Within HSE06+D3(BJ), MnO4 (P2/m, no. 10) (spins alternating (001) planes) is found to have a calculated bandgap energy of 0.00 eV. GeSe2 (I-42d) (+2.4% biaxial strain in the (001) plane) was studied in r2SCAN, where its calculated bandgap energy equals 2.05 eV. Measurements on unstrained GeSe2 (amorphous) find an optical gap of 2.1 eV (298 K). NaPbTiBiO6 (F-43m, no. 216) was studied in HSE06, where its calculated bandgap energy equals 2.52 eV. Within PBEsol, Zr3Ga3Al2 (Pmmm, no. 47) (-0.75% biaxial strain in the (100) plane) is found to have a calculated bandgap energy of 0.00 eV. Within MS0, wurtzite magnesium telluride (-3% uniaxial strain along [11-20]) is found to have a calculated bandgap energy of 3.19 eV. In the lab, unstrained MgTe (β, wurtzite, P63mc) shows a band gap of 3.49 eV (direct). LaFe2Zn2C (P4/mmm, no. 123) (on the lattice of LaRu2Zn2C) was studied in HSE06, where its calculated bandgap energy equals 0.00 eV. wurtzite zinc sulphide was studied in r2SCAN, where its calculated bandgap energy equals 2.82 eV. In the lab, it shows a band gap of 3.91 eV (2H, 2 K, gap at Gamma). Within PBEsol, FeCSi (C2/m, no. 12) (on the lattice of FeBSi) is found to have a calculated bandgap energy of 0.00 eV.